Q: What does N12 give for 2Ha-tantalum(IV) selenide (sheared by +2.25% between the [1-100] and [0001] axes)?
A: The density of states within about 0.2 eV of the Fermi energy is 0.807 states/eV per atom.

Q: What does MACE-MPA-0 (machine-learned potential) give for LuInSi₂O₇ (C2)?
A: The G_VRH is 65.25 GPa, the E_Hill is 170.5 GPa, the ν_VRH is 0.306, the longitudinal wave velocity of the polycrystalline aggregate is 6.523 km s⁻¹, the v_t (polycrystal) is 3.446 km s⁻¹ and the θ_D from elastic constants is 493.1 K.